Calculated properties

crystal  case  method  remark  infrared intensity per cell for polarization perpendicular to the surface [km/mol]
α-cristobalite SiO₂(101) with a single-silanol density of 4.9 nm⁻²  band of the Si-O stretch of O bonded to Hf and Si (mixed with the Hf-O stretch of O bonded to Hf and Si; one mode per cell) at the reacting site after the step O-HfCl3* + H2 → O-HfHCl2* + HCl (earlier: HfCl4 binds at O-H and loses Cl as HCl), A_cell = 1.6 nm²  PBEsol  not checked against measurements; the product may have lower forms  290